When ordered Sc0.25In0.25Ga0.5BN2 (C2, #5) is calculated with PET-OMat-S (machine-learned potential), the formation energy is -0.7 eV/atom.
When SnGe2C3 (Imm2, #44) is calculated with MACE-MPA-0 (machine-learned potential), the formation energy is 0.5 eV/atom.
When ordered Mg0.125Zn0.875S (P3m1, #156) is calculated with MACE-MPA-0 (machine-learned potential), the formation energy is -0.9 eV/atom.
We ran LDA on ordered Hf0.5Zr0.5S0.5Se1.5 (Pm, #6) (remark: doubtful: it includes the strain energy of another functional's geometry) and found that its formation energy is -1.4 eV/atom.
When ordered GaP0.4As0.6 (Imm2, #44) is calculated with WC (remark: doubtful: it includes the strain energy of another functional's geometry), the formation energy is -0.3 eV/atom.
When ordered Ta0.75Nb0.25S2 (C2/m, #12) is calculated with rev-vdW-DF2, the formation energy is -1.2 eV/atom.
When Ge3C (P-6m2, #187) is calculated with PBE+D3(BJ) (remark: doubtful: it includes the strain energy of another functional's geometry), the formation energy is 0.6 eV/atom.
When Sr2ZrSnO6 (Fm-3m) is calculated with MACE-MPA-0 (machine-learned potential), the formation energy is -2.9 eV/atom.
We ran PET-OMAD-S (machine-learned potential) on TiZrHfN3 (Imm2, #44) and found that its formation energy is -1.9 eV/atom.
When ordered Zr0.5Ti0.5PtSi2 (Pm, #6) is calculated with PBEsol (remark: doubtful: it includes the strain energy of another functional's geometry), the formation energy is -0.6 eV/atom.
We ran r2SCAN on Ni2P (P-62m) (remark: doubtful: it includes the strain energy of another functional's geometry) and found that its formation energy is -0.5 eV/atom. In the lab, it shows a formation enthalpy of -44.17 kcal/mol, or -0.6385 eV/atom (298 K).
We ran SevenNet-0 (machine-learned potential) on PdNiSi (Amm2) (remark: doubtful: it relaxed to a cell whose proportions differ from the given one's by over 8%) and found that its formation energy is -0.6 eV/atom.
When Ni2Cu3 (Immm) is calculated with PBEsol, the formation energy is 0.0 eV/atom.
We ran r2SCAN+D4 on InGa3Te2SeS (Cm) (remark: doubtful: it includes the strain energy of another functional's geometry) and found that its formation energy is -0.5 eV/atom.
When an isolated sheet of SnPbI6 (R3, #146) (1L nanosheet) is calculated with optB88-vdW (remark: doubtful: it includes the strain energy of another functional's geometry), the formation energy is -0.7 eV/atom.
We ran SevenNet-0 (machine-learned potential) on Co2Ta4N (Fd-3m, #227) and found that its formation energy is -0.6 eV/atom.
We ran AM05 on Mo3TiC4 (P-6m2, #187) (remark: doubtful: it includes the strain energy of another functional's geometry) and found that its formation energy is -0.1 eV/atom.
When an isolated sheet of SnPbO2 (Pmma, #51) (1L nanosheet) is calculated with MACE-MPA-0 (machine-learned potential) (remark: doubtful: it includes the strain energy of another functional's geometry), the formation energy is -1.3 eV/atom.
When ordered Al0.5Ga0.5As (P4/mmm, #123) is calculated with PBE+D3(BJ) (remark: doubtful: it includes the strain energy of another functional's geometry), the formation energy is -0.1 eV/atom.
When a sheet of CaHBr (P4/nmm) (1 layer) is calculated with MACE-MPA-0 (machine-learned potential) (remark: doubtful: it includes the strain energy of another functional's geometry), the formation energy is -1.4 eV/atom.
When V4Co2Ni2Si3Ge (Fmm2) is calculated with r2SCAN (remark: doubtful: it includes the strain energy of another functional's geometry), the formation energy is -0.4 eV/atom.
We ran PBE+rVV10L on CoNi4Si10 (Immm) (remark: doubtful: it includes the strain energy of another functional's geometry) and found that its formation energy is -0.4 eV/atom.
When InBP2 (R3m, #160) is calculated with r2SCAN+SOC (remark: doubtful: it includes the strain energy of another functional's geometry), the formation energy is 0.1 eV/atom.
We ran PBEsol on ordered Sn0.625Si0.375 (P-43m, #215) and found that its formation energy is 0.1 eV/atom.
When ordered Sc0.5In0.5N (Pmmn, #59) is calculated with PBE, the formation energy is -0.8 eV/atom.
When BaCdAs2O7 (P-1) is calculated with PBEsol, the formation energy is -1.7 eV/atom.
We ran PBEsol on TiLaSi2 (Pmn21, #31) and found that its formation energy is -0.7 eV/atom.
When InN (indium(III) nitride) is calculated with PBE (remark: doubtful: it includes the strain energy of another functional's geometry), the formation energy is 0.1 eV/atom. Experiment gives it a formation enthalpy of -4.8 kcal/mol, or -0.104 eV/atom (298 K).
When Fe2Mn (Cmmm, #65) is calculated with PET-OMat-S (machine-learned potential), the formation energy is 0.0 eV/atom.
When Al2GaP2As (Imm2, #44) is calculated with r2SCAN (remark: doubtful: it includes the strain energy of another functional's geometry), the formation energy is -0.6 eV/atom.
When defect chalcopyrite CdGa2S4 (I-4) is calculated with PBEsol, the formation energy is -0.7 eV/atom.
When Hg3Cd3S3TeSe2 (P31m, #157) is calculated with PET-OMAD-S+D3(BJ) (machine-learned potential), the formation energy is -0.3 eV/atom.